Simulation summary

compound; symmetry; system; theory; remark; result
AlAgAu2; P4/mmm, #123; -; PET-MAD-S 1.6 (machine-learned potential); -; lowest optical phonon at the zone centre (negative if imaginary) 58.51 cm⁻¹
HgMgLi2F6; R3, #146; +3% uniaxial deformation along [0001], cell otherwise fixed; GGA-PBEsol; without LO-TO splitting; highest zone-center phonon frequency 432 cm-1